First-principles data

Ag23PbCdO4(PO4)7 (P1), (01-1) surface; r2SCAN meta-GGA (remark: perhaps lowered by a distortion); surface energy: 0.5 J/m2
LiCrTiO4 (P4122); r2SCAN+U; magnetic moment: 0.0 μB/atom
Ba2ScInSnO3 (P4/nmm), (001) surface; r2SCAN meta-GGA; surface energy: 0.7 J/m2
Nb20Ga4As8O (Cm), no spin; r2SCAN meta-GGA; density: 8.44 g/cm³; cohesive energy: 5.65 eV/atom; states at Fermi level: 0.447 per eV per atom
Sc₃RhO₆ (scandium rhodium oxide) (R3̄), (213̄4) surface; r2SCAN meta-GGA; surface energy: 1.5 J/m2
SrRhO3 (Pnma), (010) surface; r2SCAN meta-GGA; surface energy: 1.2 J/m2
Li2CdTe2 (R3m); r2SCAN+rVV10; formation energy: -0.9 eV/atom
LiZrIrSi (lithium zirconium iridium silicide) (F4̄3m), (110) surface; DFT (PBEsol); surface energy: 1.9 J/m2